Calculated properties

1. LiNbIrAl (space group P$\bar{4}$2m, #111): TASK density of states within about 0.4 eV of the Fermi level 0.159 states/eV per atom
2. Co$_{2}$Rh$_{2}$NiAg (space group Amm2, #38), fixed Co$_{2}$Cu$_{2}$NiAg cell: BEEF-vdW magnetic moment 0.93 μB/atom
3. MgPb4SSe4 (space group I4/m): PET-MAD-S 1.6 (machine-learned potential) volume 27.4 Å³/atom
4. MgMn2NbO6 (space group P1): DFT-HSE06 elastic Debye temperature 549.1 K
5. CuGa$_{2}$AsSe$_{2}$ (space group I$\bar{4}$m2, #119): DFT-PBEsol reflectance at 589 nm 32.84 %, refractive index at 589 nm 3.452, extinction coefficient at 589 nm 0.860, refractive index at 193 nm 1.632, extinction coefficient at 193 nm 2.537
6. AgNiF$_{4}$ (space group P2$_{1}$/c, #14), moments alternating up-down-up-down: PBEsol+U magnetic moment 0.00 μB/atom
7. CrRh$_{2}$Se$_{4}$ (space group C2/m, #12), uud state: DFT-r2SCAN magnetic moment 0.17 μB/atom
8. TaPd (space group P4/mmm): HSE12s density of states within about 0.2 eV of the Fermi level 0.601 states/eV per atom, mean Fermi velocity 6.227 10⁵ m/s, shear modulus (Hill average) 73.75 GPa, Young's modulus (Hill average) 199.3 GPa, elastic constant C11 394.9 GPa, elastic constant C12 122.5 GPa
9. Hg$_{2}$Mg$_{4}$SeTe$_{5}$ (space group P3m1, #156): DFT-r2SCAN elastic constant C33 66.83 GPa, elastic constant C44 12.40 GPa, Poisson's ratio (Hill average) 0.341, longitudinal speed of sound in a polycrystal 3.403 km/s, transverse speed of sound in a polycrystal 1.671 km/s, elastic Debye temperature 174.1 K
10. Ga$_{5}$N$_{4}$P (space group I$\bar{4}$m2, #119), +1% (001) biaxial strain, out-of-plane dimension fixed: DFT-r2SCAN density of states within about 0.2 eV of the Fermi level 0.036 states/eV per atom, energy relative to the unstrained cell 2.757 meV/atom, mean in-plane stress, positive in tension 3.510 GPa
11. AuCuIn$_{2}$Bi$_{4}$ (space group P3m1, #156): DFT-PBEsol volume 26.8 Å³/atom
12. Cu2HgGeSeTe3 (space group Cm), -1.2% biaxial strain in the (001) plane: DFT-r2SCAN lattice constant a 8.506 Å, lattice constant b 8.524 Å, lattice constant c 7.292 Å, density 6.621 g/cm³, mean distance to the nearest neighbour 2.511 Å, shortest distance from Hg to its first shell of neighbours 2.742 Å